Computed values

[rev-vdW-DF2] clean W(110), ordered monolayer of the phosphonic acid C18H39O3P (R-PO(OH)2 → RPO3* + H2, R = octadecyl), coverage 4.72 molecules nm⁻², 1 per surface cell (remark: this kind of calculation missed its lab check): coating thickness t (highest atom of the surface before coating to highest atom of the monolayer, H ignored) = 22.1 Å
[RPBE + transition-state theory with a kT/h prefactor] O-vacancy defect near the interface of an amorphous HfO2 film on amorphous SiO2, 0.3 Å into the amorphous HfO2 from interface 1, total charge 0, reaction: the O vacancy + H2 → 2 H on its cations (remark: one path at one site in one model; the H2 is bound to the site; not checked against measurements): log10 of the backward rate constant in s⁻¹, including ZPE correction, at 125 °C = -1.7, log10 of the backward rate constant in s⁻¹, including ZPE correction, at 400 °C = 4.5
[r²SCAN] C at the position of one O atom in amorphous HfO2 between Ru(0001) electrodes, N = 10.5×10¹³ cm⁻², 1.3 Å from the electrode's outermost plane at interface 1, site with 3 Hf and 1 Ru bonds (remark: one site in one model; the defect moves or rebonds away from this site; includes another atom's leaving its site): number of electrons the electrode gains from the defect, from Bader analysis = -0.02, shortest bond length of the C atom, to Ru = 1.98 Å, QTAIM atomic charge of C = -1.14 e
[r2SCAN on r2SCAN+rVV10 geometries] (2×2)-O_fcc/Ir(111) at θ_O = 0.25, N atom (bonded to N, and to Ir of the surface) of intact adsorbed N2, coverage 0.98 × 10¹⁴ cm⁻²: Bader charge on N in the ground state = -0.50 e, N Bader charge (core-hole state, incl. hole charge) = -0.77 e, adsorbate's uptake of Bader electrons in response to core ionisation (overstates the charge transfer) = 0.91